{"formula": "Ge2P2Se6", "sg": "Pc", "xc": "HSE06+D3", "calculated band-gap energy [eV]": 2.18}